Simulation summary

With DFT-r2SCAN, we obtain for YNbC2 (Pnma) a calculated band gap of 0.00 eV.
With r2SCAN+U, we obtain for PuGeF6 (#166) a size of the spin moment per plutonium atom with spin-orbit interaction included of 3.39 μB.